Simulation summary

Calculations on Cl substituting for Se (next to 3 W) in WTaSe2Te2 [P3m1] (1 in 8) with rev-vdW-DF2 yield a substitution energy E_sub of 0.38 eV. With WC, we obtain for Ga incorporated on the Si sublattice (Ga(Si)) (site 1 of 2) in Pt8GeSi3 [C2/m, #12] (dopant: Ga, 16.7%) a near-Fermi-level density of states (DOS, window half-width ≈ 0.4 eV) of 0.296 states/eV per atom. Calculations on a (010)-oriented surface of VWO4 [Cmmm, #65] (3.4 Å thick film) with PBE yield a work function Φ of 4.85 eV. In the lab, Ga0.5In0.5Sb (alloy, F-43m) shows a band gap of 0.34 eV. With r2SCAN, we obtain for CuAu-ordered GaInSb2 a theoretical E_gap of 0.00 eV.